Calculated properties

Crystal  Space group  Case  Functional  Remark  Result
a-SiC:H (42 at.% H, Si₄₀C₄₄H₆₀)  -  reaction Si-CH3 + CH3OH → Si-OCH3 + CH4 of one molecule with one Si-CH3 bond, one representative site: d(Si–C) = 1.86 Å, attacked Si neighbors 4 C, leaving C neighbors 3 H + 1 Si, ∠Si–C–X = 107°, 113°, 114° from this bond  transition-state theory on r2SCAN+rVV10  not checked against measurements; the glass is a bond-switching model; no tunnelling or back reaction  lg A at 25 °C (prefactor A in s⁻¹, incl. ZPVE contribution) 14.1; common logarithm of the rate constant in s⁻¹ at T = 400 °C, given a molecule neighboring the bond -6.0; log₁₀ of the pseudo-first-order rate constant per bond in s⁻¹, in equilibrium with gas at 1 bar and 400 °C -17.9; lg A at 400 °C (prefactor A in s⁻¹, incl. ZPVE contribution) 13.2; common logarithm of the rate constant in s⁻¹ at T = 900 °C, given a molecule neighboring the bond 1.9; log₁₀ of the pseudo-first-order rate constant per bond in s⁻¹, in equilibrium with gas at 1 bar and 900 °C -8.7
exchange reaction TiBr₄(g) + In(CH₃)₃(g) → Ti(CH₃)Br₃(g) + In(CH₃)₂Br(g)  -  -  PW6B95-D3(BJ)//ωB97X-D3(BJ)  not checked against measurements  ΔH_rxn at 298 K -20.0 kJ mol⁻¹
amorphous InZnO_x (In/Zn = 1/5)  -  O atom (bonded to 4 Zn; 2.79 Å from the defect) at an O vacancy holding two H (charge 0; as two H on metals; the missing O was bonded to 2 In and 2 Zn; nearest metals Zn at 1.9 Å, In at 2.2 Å, In at 2.5 Å, Zn at 2.7 Å and Zn at 3.6 Å)  HSE06 on r2SCAN geometries  such values missed their lab check; a learned potential made the glass  NQCC C_Q for ¹⁷O 3.77 MHz
hexagonal Ti₅Si₃  #193  Mn₅Si₃-type, uniaxial tension along [21̄1̄0], other stress components relaxed  r2SCAN meta-GGA  run without spin, though a magnetic state lies lower at the highest stress  lateral strain normal to both the tensile axis and [0001] at 15% elongation -4.1 %; lateral strain normal to both the tensile axis and [0001] at 17.5% elongation -4.6 %; lateral strain normal to both the tensile axis and [0001] at 20% elongation -5.1 %; lateral strain normal to both the tensile axis and [0001] at 22.5% elongation -5.6 %
wurtzite ZnO  P63mc  Au on Zn's site, net spin 0 μB at charge +1 and 1 μB at charge 0  DD-r2SCAN  a lower electronic state was found; one vibration describes it poorly; such barriers missed their lab check, and real ones can be far lower  classical electron-capture energy barrier from the crossing of the configuration-coordinate curves, initial charge +1 0.00 eV; electron capture barrier from Marcus theory (initial charge state +1) 0.02 eV; classical activation energy for hole capture at charge 0, from the CC diagram 0.01 eV; Marcus barrier height for hole trapping at the defect with charge 0 0.01 eV
amorphous GaZnO_x (Ga/Zn = 1/5)  -  Zn atom (bonded to 4 O at 1.89 to 2.11 Å), pristine structure from quench run 6  LAK on r2SCAN geometries  such values missed their lab check; a learned potential made the glass  ⁶⁷Zn quadrupole coupling constant (C_Q) 42.6 MHz
BAs  F-43m  under a constant hydrostatic tension of 2 GPa, in shear on (111) along [11-2], other stresses relaxed, stress and strain counted from the hydrostatic state  r2SCAN meta-GGA  -  normal strain εn across the shear plane at γ = 21% 1.0 %; normal strain εn across the shear plane at γ = 24.5% 1.1 %; normal strain εn across the shear plane at γ = 28% 1.2 %; normal strain εn across the shear plane at γ = 31.5% 1.2 %; normal strain εn across the shear plane at γ = 35% 1.2 %; normal strain εn across the shear plane at γ = 38.5% 1.3 %
S vacancy near the interface of a-HfO₂ on ML MoS₂  -  1.5 Å into the monolayer MoS2 from interface 2, total charge 0, reaction: the S vacancy + H2 → 2 H on its cations  HSE06+D3(BJ)  one path at one site in one model; a lower spin state wasn't relaxed; not checked against measurements  saddle-point energy relative to the neutral site and H₂ at infinite separation 0.51 eV
a-Ga₂O₃  -  Ga atom (neighbours O at 1.77, 1.81, 1.86 and 1.90 Å; nearest metal Ga at 2.82 Å; 5.41 Å from the defect) at an O vacancy holding one H (charge 0; as H on metal; the missing O was bonded to 3 Ga; nearest metals Ga at 1.5 Å, Ga at 2.0 Å, Ga at 3.0 Å, Ga at 3.2 Å and Ga at 3.3 Å)  HSE06 on r2SCAN geometries  a learned potential made the glass; this form is never the stable one in HSE06  s-projected atomic spin population (PAW sphere) 0.003 electrons; on-site p spin magnetisation within the PAW radius 0.002 electrons; d-projected spin population within the atomic PAW sphere 0.000 electrons
reactant complex of the gas-phase oxidative addition Ru(C2H5)Cp(CO) + PH3 → RuH(C2H5)(PH2)Cp(CO)  -  2S+1 = 1  ωB97M-V//ωB97X-D3(BJ)  not checked against measurements  enthalpy relative to the separated reactants at 298 K -105.6 kJ mol⁻¹
(0001) face of beta-Si₃N₄ bearing 6.0 NH₂ and 6.0 NH species per square nanometre  -  N atom (in C9H17N2Zr; bonded to 2 C and Zr; accepting an H bond from N; one of 2 alike) of the adsorbed product of the step N-H* + ZrCp(NMe2)3 → N-Zr(C5H5)(NMe2)2* + HNMe2, adsorbate coverage of 0.67 per nm²  PBEsol ΔSCF on r2SCAN+rVV10 geometries  not checked against measurements; the product may have lower forms  ΔBE N 1s vs. isolated ZrCp(NMe2)3 molecule (N bonded to 2 C and Zr, 3-atom average) -0.96 eV
amorphous InGaO_x (In/Ga = 1/1)  -  O atom (bonded to 4 In; to 3 In without the defect; 3.20 Å from the defect) at an O vacancy (charge +2; the missing O was bonded to 2 In and 1 Ga; nearest metals In at 1.9 Å, In at 2.3 Å, Ga at 2.6 Å, Ga at 3.1 Å and In at 3.2 Å)  r2SCAN meta-GGA  such values missed their lab check; a learned potential made the glass  NQCC C_Q for ¹⁷O 3.03 MHz; quadrupolar asymmetry parameter ηQ 0.53
amorphous In-Ga-Zn oxide (In:Ga:Zn = 2:1:3)  -  O atom (bonded to 3 In and 1 Zn; 2.74 Å from the defect) at an O vacancy holding one H (charge +1; as H on metal; the missing O was bonded to 2 In and 2 Zn; nearest metals Zn at 1.8 Å, In at 2.0 Å, In at 2.5 Å, Zn at 2.7 Å and In at 3.5 Å)  r2SCAN meta-GGA  not checked against measurements; a learned potential made the glass; without the cell's charged background, about 0.2 eV higher per unit of positive charge; with the core hole its sign may differ  initial-state O 1s core-level binding energy shift relative to the O average in the defect-free film 0.36 eV; ΔEB(O 1s, initial state) with respect to the same site in the defect-free cell 0.28 eV
an extra H atom in amorphous Ti47N33O20  -  in one cell, at the highest saddle of the easiest endless path, with nearby atoms Ti 1.74, N 2.31, O 2.32 Å away, without zero-point energy  r2SCAN meta-GGA  not checked against measurements; for H in metallic glasses such barriers are mostly above the measured ones; a learned potential made the glass  Ea for permeation from H₂(g) per atom 1.01 eV; activation energy for diffusion 1.67 eV
O out-diffusion at Si-terminated Mo₃Si(110)  -  3 O adatoms per cell (4.4 per nm²), the least tightly bound one going from its lowest-energy absorbed state 2.15–4.3 Å deep to the lowest-energy one up to 2.15 Å deep, the rest staying on the surface  BEEF-vdW on rescaled rev-vdW-DF2 geometries  not checked against measurements; not the effective barrier, as the route passes a lower minimum that would trap the atom  energy of the saddle point relative to the starting site, without zero-point energy 0.46 eV
Si(100)-(2×1) with the dangling bond of each dimer atom saturated by H  -  band of the Si-H stretch of SiH bonded to three Si (the higher in wavenumber of 2 such; one mode per cell) at the reacting site after the step Si-H* + Hf(MeCp)2Me(OMe) → Si-Hf(MeCp)2(OMe)* + CH4, simulation cell of 1.2 nm²  DFT (PBEsol)  the product may have lower forms  harmonic vibrational frequency 2126 cm^-1
adlayer of cod on Al/Cu-terminated θ-CuAl2(101)  -  1.88 nm² cell, cod: 1,5-cyclooctadiene  rev-vdW-DF2  -  work function for an areal density of 3.2 adsorbates per nm² 3.94 eV; average QTAIM (Bader) charge per adsorbate at 3.2 nm⁻² -0.75 e
cubic InAl₃P₄  #215  lithium at an interstitial site, alloy with ordered site occupancies  HSE06 + a hydrogenic model with r2SCAN's band mass  a lower state may be missing; the host's gap may be too narrow; this method missed its lab check  (0/+1) charge transition level above the VBM 2.32 eV; (0/+1) charge transition level below the CBM 0.08 eV
thermal ALD of W on W(110) from W(C6H6)2, then H2O  -  doses: 10 Pa for 2 s then 100 Pa for 10 s, with 5 s purges  a mean-field microkinetic model on optB88-vdW//rev-vdW-DF2 (worse than guessing on published processes)  this model missed its lab check; the model has no sink for the precursor's carbon, so any that stays limits growth; saturation is unsure, as dense layers rebuild the surface; no growth of W, with solid C favoured; that may be false, as this functional puts deposition too far uphill  net W atom uptake per ALD cycle at 200 °C 0.00 atoms/nm²
zircon-type HfSiO₄  -  oxygen-site nitrogen paired with silicon-site boron, charge -1, spin 1/2, about Cs symmetry, nucleus: O with 1 B at 1.50 Å and 2 Hf at 2.10 to 2.18 Å, 2.56 Å from the atom with the most spin, mean of 2 alike  HSE06 hybrid DFT  -  ¹⁷O Fermi contact term -8.25 MHz; anisotropic ¹⁷O hyperfine coupling constant b (A∥ = a + 2b) -3.59 MHz; ¹⁷O CQ -4.02 MHz; electric field gradient asymmetry parameter 0.62; site spin magnetisation (Voronoi-cell integration) 0.019 electrons; s-projected spin magnetization within the atom's PAW sphere 0.001 electrons
amorphous GaZnO_x (Ga/Zn = 1/1)  -  Ga atom (with a share of the trapped electrons; neighbours O at 1.85, 1.87 and 1.89 Å; nearest metal Ga at 2.46 Å; 1.64 Å from the defect) at an O vacancy with one H 2.2 Å away (charge -1; as H on metal; the missing O was bonded to 2 Ga and 2 Zn; the metals nearest to the vacant site are Ga at 1.4 Å, Ga at 1.6 Å, Zn at 2.1 Å, Zn at 2.6 Å and Zn at 2.7 Å)  LAK ΔSCF on r2SCAN geometries  not checked against measurements; a learned potential made the glass; metals trap two of the electrons; without the cell's charged background, about 0.2 eV higher per unit of positive charge  gallium 2p core-level binding energy minus its mean value in the film without defects -0.74 eV
zinc blende ZnS  #216  zinc-site scandium, total spin moment of 0 μB in the +1 charge state and 1 μB in the 0 charge state  HISS  such values missed their lab check  luminescence band width at 0 K for capture of an electron by the defect with charge +1 0.27 eV; emission bandwidth at 0 K for hole capture by a center of charge 0 0.28 eV
Ca₅Hf₄O₁₃ member of the Ruddlesden-Popper homologous series  -  Cmc2_1, fully optimized at zero pressure, axes referred to the Ruddlesden-Popper aristotype, a ≤ b  DFT-LDA  not checked against measurements  average inter-octahedral bond angle at the shared anions 145.3 deg; max(abs(α − 90°), abs(β − 90°), abs(γ − 90°)) 1.9 deg
interstitial C near the interface of nitrided SiO2 on the polar faces of 4H-SiC  -  1.2 Å into the amorphous SiO2 from interface 1, the Si face, (0001), of 4H-SiC against nitrided SiO2, bonded to 1 C + 1 H at charge +2, bonded to 1 C + 1 H + 2 Si at charge -2  TASK  one site in one model; a metastable level in HSE06; the defect moves or rebonds away from this site; the same calculation in HSE06 missed its lab check  Et − Ev (0/-1), 4H-SiC 2.95 eV; Et − Ev (-1/-2), 4H-SiC 2.64 eV